{"compound": "orthorhombic Cs2Pt2NiSe4", "space_group": "Fmmm, #69", "system": "neutral Cs vacancy, 36-site supercell", "method": "r2SCAN meta-GGA", "average outward movement of the atoms coordinating the defect site [Å]": -0.026, "maximum host-atom displacement [Å]": 0.263}
{"compound": "orthorhombic HfCoGe(001) surface", "space_group": "Pnma, #62", "system": "film thickness 3.6 Å", "method": "vdW-DF-C09", "remark": "doubtful: it includes the strain energy of another functional's geometry", "surface energy γ [J/m^2]": 2.62}
{"compound": "Ca2ScSbO6", "space_group": "P21/c", "system": "(010) surface, 8.5 Å film", "method": "HSE06 hybrid DFT", "calculated band gap [eV]": 3.95}
{"compound": "MAX-phase Ti2AlN", "system": "Li replacing Al, 1/8 substitution", "method": "DFT (PBEsol)", "electronic density of states near the Fermi level (within about 0.4 eV) [states/eV per atom]": 0.499}